First-principles data

PBEsol predicts that Ba2SrCaTe4 (P2/m) has a computed band-gap energy of 1.36 eV.
Experimentally, AsSBr (phase not stated) has an optical gap of 2.67 eV (absorption edge). HSE06+D3 predicts that AsSBr (P2_1/m) has a computed band-gap energy of 1.93 eV.
DSH gives Cd3PBrI2 (Pm) a computed band-gap energy of 2.88 eV.
HSE06 predicts that Cu3In2Te2 (R-3m) has a computed band-gap energy of 0.00 eV.
HSE06 gives ordered Ta0.5Nb0.5PtPd4 (C2/m) a computed band-gap energy of 0.00 eV.
HSE06 gives BiInSe2 (R3m) a computed band-gap energy of 0.80 eV.
HISS gives BaSrCuAg (F-43m) a computed band-gap energy of 0.00 eV.
HSE06 predicts that LaAlSeS (Pm) has a computed band-gap energy of 0.73 eV.
BEEF-vdW predicts that SiSTe (P2_1/c) has a computed band-gap energy of 2.07 eV.
HSE06 gives RbNa2H3 (Immm) a computed band-gap energy of 4.02 eV.
HSE06 predicts that ScZrN2 (R-3m) has a computed band-gap energy of 0.00 eV.
optB86b-vdW gives TiAgAl5 (P4/mmm) a computed band-gap energy of 0.00 eV.
HSE06 predicts that Y3BiO4Se2 (Amm2) has a computed band-gap energy of 2.53 eV.
PBEsol predicts that SrRuTeO6 (P312) (remark: doubtful: the gap is so narrow that the bands may be crossed or inverted) has a computed band-gap energy of 0.03 eV.
SCAN gives Y3SbTe2 (P-3m1) a computed band-gap energy of 0.00 eV.
LDA predicts that Cu2CdGeS2Se2 (Fmm2) ((001) plane strained biaxially by -2.4%) (remark: doubtful: the gap is so narrow that the bands may be crossed or inverted) has a computed band-gap energy of 0.13 eV.
r²SCAN gives LaFeF6 (Fm-3m) (-1.6% biaxial strain in the (110) plane) a computed band-gap energy of 2.70 eV.
optB88-vdW predicts that SbInS3 (P2_1/m) has a computed band-gap energy of 0.77 eV.
r²SCAN+D3(BJ)-ATM predicts that NbAuAl (Cmcm) has a computed band-gap energy of 0.00 eV.
sX-LDA gives MoBr6 (R-3) (at p = 2 GPa) a computed band-gap energy of 0.29 eV.
PBEsol gives In3Ga4P6As (R3m) ((0001) plane strained biaxially by -3%) a computed band-gap energy of 0.71 eV.
HISS gives TiMnCoSn (F-43m) ((001) plane strained biaxially by +3%) (remark: doubtful) a computed band-gap energy of 1.03 eV.
LDA predicts that LiTlS (P3m1) (+1.12% shear deformation between [0001] and [1-100]) (remark: doubtful: the k-points may have missed a band edge, or a crossing of bands) has a computed band-gap energy of 1.26 eV.
HSE06 gives K2InBiCl6 (R3) (+1.12% shear strain between [11-20] and [0001]) a computed band-gap energy of 3.09 eV.